First-principles data

* HCHO* dissociation to HCO* and H* on Rh(111) with 1.9 preadsorbed methylcyclopentadienyl groups per nm², supercell area of 1.57 nm²: r2SCAN+rVV10//rev-vdW-DF2 (remark: the same calculation in rev-vdW-DF2 missed its lab check on clean surfaces' barriers; the slab's lower magnetic state isn't used) activation barrier from the adsorbed reactant 0.02 eV, reverse activation barrier from the separately adsorbed products 0.66 eV
* N2H4* → 2 NH2* reaction on the (111) facet of Ir carrying 1.9 EtCp ligands per nm², supercell area of 1.61 nm²: optB88-vdW//rev-vdW-DF2 (remark: the same calculation in rev-vdW-DF2 missed its lab check on clean surfaces' barriers) activation barrier from the adsorbed reactant 0.41 eV, reverse activation barrier from the separately adsorbed products 1.34 eV
* reaction RuCp2* → Ru(cyclo[CCHCHCHCH])(Cp)* + H* on Ru(10-15) precovered with 8.9 NH per nm², supercell area of 1.69 nm²: optB88-vdW//rev-vdW-DF2 (remark: the same calculation in rev-vdW-DF2 missed its lab check on clean surfaces' barriers) activation barrier from the adsorbed reactant 0.75 eV
* H2* → 2 H* on Br-precovered Mo(321) (7.2 Br/nm²), supercell area of 1.11 nm²: optB88-vdW//rev-vdW-DF2 (remark: the same calculation in rev-vdW-DF2 missed its lab check on clean surfaces' barriers) activation barrier from the adsorbed reactant 0.14 eV, reverse activation barrier from the separately adsorbed products 1.39 eV, energy of the transition state relative to the gas-phase reactant -0.04 eV, energy of the transition state less that on the clean surface, both relative to the gas 0.32 eV